Simulation summary

1. YScS3 (C2/m): LDA (remark: doubtful: it includes the strain energy of another functional's geometry) enthalpy of mixing ΔH_mix from the P-3m1 end members Sc2S3 and Y2S3 15.18 meV per atom